Simulation summary

Crystal & Case & Functional & Remark & Result \\
\hline
amorphous indium gallium zinc oxide with an atomic ratio of In:Ga:Zn = 4:2:3 & O atom (bonded to 2 In and 2 Zn; 3.57 Å from the defect) at interstitial H (charge -1; as H on metal; nearest metals In at 1.9 Å, Ga at 2.0 Å, Ga at 2.1 Å, Ga at 2.8 Å and Zn at 3.4 Å) & r2SCAN & not checked against measurements; a learned potential made the glass; usually not the lowest form at this charge; without the cell's charged background, about 0.2 eV higher per unit of positive charge; with the core hole its sign may differ & initial-state chemical shift of the O 1s binding energy from its mean in the defect-free film -0.55 eV; O 1s BE shift (initial state only, same atom, defective minus pristine) -0.01 eV \\
cyclo[C(C)CHCHC(CC)CHCH] adsorbed on Ru(0001) & - & optB88-vdW//rev-vdW-DF2 & the same calculation in rev-vdW-DF2 missed its lab check & formation energy ΔE$_{f}$ with respect to gaseous CH$_{4}$ and H$_{2}$ 9.28 eV \\
V_O defect in amorphous Ga-Zn oxide, Ga/Zn = 1/2 & 156-atom supercell, sample 7 & HSE06 & a learned potential made the glass; not checked against measurements; the RPA puts such levels lower in energy & (+2/0) charge transition level below the conduction band minimum, between the most stable site of each charge state 0.04 eV \\
R3m InGaZnO$_{4}$ with 11.1% of the In atoms replaced by Ge (1.4×10²¹ cm⁻³) & Ga/Zn layer-ordered crystal, periodic neutral dopants, pristine r2SCAN cell, no SOC & TASK on r²SCAN geometries & not checked against measurements & dopant-induced VB edge shift (host-core reference) 0.014 eV; Bloch spectral weight of the VB edge 98 %; Ge character of the VBM 0.0 %; doping-induced conduction band edge shift (aligned at the host cores) -0.214 eV; retained spectral weight at the conduction band minimum (CBM) 96 %; germanium character of the conduction band edge 4.4 % \\
aqueous cleavage of the Al-O bond of Al(OH)2(H2O)-OSi(OH)3 (a cluster model of a silicate of Al) by NH2OH (by its O) & 1 M etchant, 3 more waters treated explicitly, bond from the metal to the incoming group forms first & ωB97M-V/SMD//B3LYP-D4 & this method missed its lab check; includes the metal's uptake of water; the metal may hold too few waters; forms with a further bridge, which can be much lower, were left out & G(product complex) − G(separated reactants) at 25 °C -6.1 kJ/mol \\
ZnO (zinc oxide) & N–vacancy defect pair (NO–VO), ground-state configuration in each charge state & r2SCAN & not checked against measurements & lowest principal value of the elastic dipole tensor for q = -1, E$_{F}$ = E$_{VBM}$ (positive = expansive) -8.8 eV; intermediate principal value of the elastic dipole tensor (positive = expansive) for charge state -1, Fermi level at the VBM -8.3 eV; P$_{max}$(q = -1, E$_{F}$ = E$_{VBM}$), largest eigenvalue of the elastic dipole tensor (positive = expansion) -6.7 eV \\
gas-phase dipolar dissociation e⁻ + W(CO)$_{5}$(OH$_{2}$) → W(CO)$_{4}$(OH$_{2}$)⁻ + CO⁺ + e⁻ & - & r²SCAN-D4//ωB97X-D3(BJ) & not checked against measurements & thermochemical threshold at 0 K 14.19 eV \\
Si(001)-2×1 surface with a single subsurface P atom beneath the reactive site, otherwise clean & reaction SiH2Cl* → SiH2* + Cl* (decomposition of an adsorbed fragment; the group's Cl moves to a surface Si atom that is three or more bonds from its site, and its Si atom bonds to a surface Si atom that is two bonds from its site) at the two atoms of one dimer (Si-SiH2Cl and Si-Cl), 2.36 nm² slab cell & RPBE//r²SCAN+rVV10 & not checked against measurements; a state with two lone dangling bonds may have a lower, spin-polarized form; its electronic state is in doubt & reaction energy ΔE -0.54 eV \\